Calculated properties

According to r²SCAN, Sc6Zn2Ga (Immm) has a net magnetization of 0.0 Bohr magnetons per atom.
According to r²SCAN, Eu5(BO3)3F (Pnma) has a net magnetization of 1.9 Bohr magnetons per atom.